DFT results

crystal & case & method & minimum N-Rh distance between adsorbate N and surface Rh [Å] \\
\hline
NO adsorbed on the bare (111) facet of Rh & molecular adsorption, coverage 1.01 nm⁻² & vdW-DF2 & 2.08 \\